compound  space group  case  theory  remark  result
SiO2 on Si(001) (model 2)  -  Si dangling bond (backed by three Si, a centre of the Pb family) with added F near the interface, 1.3 Å into the Si from interface 2  HISS  one site in one model; the site was built around H, so may be tight; a lower structure may be missing; not checked against measurements  binding energy of F relative to a free F atom (positive if bound), charge state 0 before and after binding 5.49 eV; energy gained on binding a free fluorine atom when the Fermi level lies at the valence band maximum of silicon 5.49 eV; binding energy referenced to a single F atom in vacuum (Fermi level midway between the Si VBM and CBM, positive for exothermic binding) 5.49 eV; fluorine binding energy referenced to the free atom for a Fermi level at the silicon conduction band edge (positive when bound) 5.16 eV
reactant complex of the gas-phase abstraction Ti(CH3)2Cp2 + CH3 → Ti(CH2)(CH3)Cp2 + CH4  -  multiplicity = 2  r²SCAN-D4//ωB97X-D3(BJ)  not checked against measurements  enthalpy relative to the separated reactants at 298 K -3.0 kJ mol⁻¹
ZrS2  P-3m1  1T phase, slip plane (0001), shear direction [2-1-10], remaining stresses relaxed to zero  rev-vdW-DF2  the same calculation in r2SCAN+rVV10 missed its lab check; the indices depend on the axes' setting, which may be turned 180° about c from the usual one  ideal shear strength (first maximum of the true stress) 0.56 GPa
CoSi2  Fm-3m  Rh migration by the vacancy mechanism, on Co's site, paired with a vacancy of Co  r²SCAN  not checked against measurements  solute–vacancy binding enthalpy at 0 K (positive when the pair is bound) -0.01 eV
gaseous CoBr2  -  name: cobalt dibromide  binary-encounter-Bethe (BEB) theory on G0W0 levels//ωB97X-D3(BJ)  not checked against measurements  rate coefficient for ionization by electron impact (Maxwell–Boltzmann distribution, k_BT_e = 2 eV) 3.1e-16 m³/s; rate coefficient for ionization by electron impact (Maxwell–Boltzmann distribution, k_BT_e = 3 eV) 2.7e-15 m³/s; rate coefficient for ionization by electron impact (Maxwell–Boltzmann distribution, k_BT_e = 5 eV) 1.8e-14 m³/s; rate coefficient for ionization by electron impact (Maxwell–Boltzmann distribution, k_BT_e = 10 eV) 8.7e-14 m³/s
2-atom Pd cluster adsorbed on H-passivated Si(100)-2×1, one H bonded to every dimer atom  -  energetically lowest form found, including reactive binding to the surface  r²SCAN+rVV10  this method missed its lab check; an atom lies within the surface; it reacts with the surface, and a lower structure may well be missing; this method wrongly makes the bulk metal magnetic  ΔE per atom relative to bulk metal 0.43 eV
vapor-phase SiHCl insertion into a bond of WF6 producing W(SiHClF)F5  -  -  ωB97M-V//ωB97X-D3(BJ)  -  Eckart tunneling coefficient of the highest-lying transition state at 100 °C 1; Eckart tunneling coefficient of the highest-lying transition state at 200 °C 1; Eckart tunneling coefficient of the highest-lying transition state at 300 °C 1; Eckart tunneling coefficient of the highest-lying transition state at 400 °C 1
short-circuited RuAl/PbTiO3/RuAl (001) heterostructure with Ru-terminated RuAl and with PbTiO3 in the tetragonal P4mm phase  -  16 cation planes thick, ending in TiO2 below and PbO above, CsCl-type RuAl strained to fit the film, abrupt single-domain model, at the bottom electrode  r²SCAN+rVV10  this method missed its lab check; the electrode is strained by up to 8.0%; carriers spilled into the film in r2SCAN+rVV10, so barriers and fields reflect a pinned band edge, not the interface; includes any change in the interface's bonding  n-type Schottky barrier for P away from the electrode relative to P toward it 1.02 eV; effective electrode screening length (λ_eff) 0.053 Å
α-GaN  -  ruthenium dopant on a gallium site (RuGa), charge state 0, total spin 1/2, point group approx. Cs  DD-PBE0 on HSE06 geometries  -  total spin population on the Ga atoms 0.07 electrons; total spin population on the N atoms 0.24 electrons; total spin population on the Ru atoms 0.69 electrons
MgO  Fm-3m  gallium-nitrogen pair (GaMg–NO), charge -1, spin 1/2, about C4v symmetry, nucleus: O with 5 Mg at 2.02 to 2.11 Å and 1 Ga at 2.22 Å, 2.22 Å from the atom with the most spin, mean of 4 alike  HSE06  this charge is never the stable one  spin-up minus spin-down p occupation in the atom's PAW sphere 0.040 electrons
single Hf adatom at a close-packed step on the Ni(100) surface  -  -  transition-state theory on r²SCAN+rVV10 with RPBE's prefactor  this method missed its lab check on barriers; the adatom is metastable, as it's lower once it enters or rearranges the surface  jump rate per path parallel to the step at its foot, 25 °C 2.5e+06 s⁻¹; jump rate per path parallel to the step at its foot, 100 °C 3.8e+07 s⁻¹; jump rate per path parallel to the step at its foot, 250 °C 8.4e+08 s⁻¹; jump rate per path parallel to the step at its foot, 400 °C 4.7e+09 s⁻¹
N_O defect near the interface between amorphous SiO2 and the amorphous InGaZnO4 beneath it  -  1.3 Å into the a-InGaZnO4 from interface 1  HSE06  one site in one model; the glass itself may hold the carrier; includes a wider rearrangement of the stack; an unsure charge correction; its depth differs with its charge; this method missed its lab check  (+3/+2) charge transition level above the VBM of amorphous InGaZnO4 1.97 eV; (+3/0) charge transition level above the VBM of amorphous InGaZnO4 2.01 eV; (+2/0) charge transition level above the VBM of amorphous InGaZnO4 2.03 eV
dissociation of adsorbed CH3OH into adsorbed CH2OH and H on F-precovered Rh(111) (11.9 F atoms per nm²)  -  surface cell area 1.01 nm²  rev-vdW-DF2  not checked against measurements; includes a transfer of charge that depends on the cell, and is probably overstated  ΔE of reaction with adsorbates at infinite separation 0.37 eV
ZnF2(110) surface  -  reaction Zn(OiPr)* + F* + iPrOH(g) → Zn(OiPr)2* + HF(g) at a top Zn atom (originally bonded to 5 F), 1.65 nm² surface cell  rev-vdW-DF2//r²SCAN+rVV10  not checked against measurements; a state may be metastable  reaction energy of the ligand's uptake 0.45 eV
ferroelectric orthorhombic HfO2  -  titanium dopant on a hafnium site (TiHf), charge -1, spin 1/2, about C1 symmetry, nucleus: Ti with 7 O at 2.03 to 2.39 Å, part of the defect and with the most spin  DD-PBE0 on HSE06 geometries  the electron may be partly the host's own  spin density integrated over the atom's Voronoi cell 0.906 electrons
Mo  Im-3m  ordered As-for-Mo substitution (1 per 16 Mo sites), charge-neutral Mo15As cell with Pm-3m symmetry  GGA-PBEsol  -  average lattice parameter a referred to the host unit cell 3.125 Å